Simulation summary

underdense amorphous InGaZnO₄ of density 4.75 g/cm³, O atom (bonded to 1 Ga and 2 Zn; 3.80 Å from the defect) at an O vacancy holding two H (charge +2; as one H on metal and a hydroxyl; the missing O was bonded to 2 In and 1 Ga; nearest metals Ga at 1.7 Å, In at 2.0 Å, In at 2.4 Å, Ga at 3.3 Å and Zn at 3.8 Å) by LAK on r2SCAN geometries (remark: such values missed their lab check; a learned potential made the glass; the sign means little, as η is near 1) → ¹⁷O quadrupolar coupling constant C_Q -3.68 MHz
amorphous In-Ga-Zn oxide (In:Ga:Zn = 2:1:2), O atom (bonded to 2 In, 1 Ga and 1 Zn; 3.82 Å from the defect) at an O vacancy holding one H (charge -1; as H on metal; the missing O was bonded to 3 In; nearest metals In at 2.1 Å, In at 2.1 Å, In at 2.2 Å, Ga at 3.3 Å and In at 3.3 Å) by HSE06 on r2SCAN geometries (remark: such values missed their lab check; a learned potential made the glass; metals trap two of the electrons, and in HSE06 such forms are almost never as stable as charge +1) → ¹⁷O quadrupolar coupling constant C_Q -2.66 MHz
amorphous In-Ga-Zn oxide (In:Ga:Zn = 2:1:1), O atom (bonded to 3 In and 1 Zn; to 2 In and 1 Zn without the defect; 3.45 Å from the defect) at interstitial H (charge -1; as a hydroxyl; nearest metals In at 2.6 Å, Zn at 2.6 Å, In at 2.6 Å, In at 2.6 Å and Zn at 2.7 Å) by LAK on r2SCAN geometries (remark: such values missed their lab check; a learned potential made the glass; it may ionize in a larger cell; metals trap two of the electrons, and in HSE06 such forms are almost never as stable as charge +1) → ¹⁷O quadrupolar coupling constant C_Q 1.37 MHz
amorphous In-Ga-Zn-O (In:Ga:Zn = 1:3:2), O atom (bonded to 2 Ga and 1 Zn; 2.51 Å from the defect) at an O vacancy holding two H (charge 0; as two H on metals; the missing O was bonded to 1 In, 1 Ga and 2 Zn; nearest metals Zn at 1.7 Å, Ga at 1.9 Å, Zn at 2.3 Å, In at 2.4 Å and Zn at 3.5 Å) by r2SCAN (remark: such values missed their lab check; a learned potential made the glass) → ¹⁷O quadrupolar coupling constant C_Q 4.11 MHz, EFG asymmetry parameter η 0.36
amorphous In-Ga-Zn-O (In:Ga:Zn = 5:1:6), O atom (bonded to 3 In and 1 Zn; 2.68 Å from the defect) at an O vacancy holding two H (charge +2; as one H on metal and a hydroxyl; the missing O was bonded to 1 In and 3 Zn; nearest metals Zn at 1.8 Å, In at 2.0 Å, Zn at 2.4 Å, Zn at 2.4 Å and In at 3.6 Å) by HSE06 on r2SCAN geometries (remark: such values missed their lab check; a learned potential made the glass; includes a lasting rearrangement of the glass) → ¹⁷O quadrupolar coupling constant C_Q -1.71 MHz
amorphous In-Ga-Zn-O (In:Ga:Zn = 2:3:1), O atom (bonded to 3 In and 1 Zn; 3.11 Å from the defect) at interstitial H (charge +1; as a hydroxyl; nearest metals Ga at 2.6 Å, In at 2.6 Å, Ga at 2.7 Å, In at 2.8 Å and In at 3.0 Å) by HSE06 on r2SCAN geometries (remark: such values missed their lab check; a learned potential made the glass) → ¹⁷O quadrupolar coupling constant C_Q 3.83 MHz